Computed values

Formula & Space group & System & Method & Remark & Result \\
\hline
NbTaCr2N2 & P4mm, No. 99 & on the lattice of NbWCr2N2 & GGA-PBE & doubtful: the average over energy may be far from the value at the Fermi level itself, and can even change the other way & near-Fermi-level density of states (DOS, window half-width ≈ 0.2 eV) 0.358 states/eV per atom \\
Ag5Bi3Sb4 & Pmm2, No. 25 & - & GGA-PBE & - & near-Fermi-level density of states (DOS, window half-width ≈ 0.4 eV) 0.404 states/eV per atom \\
MnRhSb6 & C2/m, No. 12 & on the lattice of MnCoSb6 & GGA-PBEsol & - & average distance from each atom to its closest neighbor 2.542 Å; average Rh-site bond length (6 nearest neighbors) 2.576 Å \\
NaCl-type SrTe & - & +1.6% biaxial strain in the (001) plane & GGA-PBEsol & doubtful & effective mass of electrons 0.35 m0 \\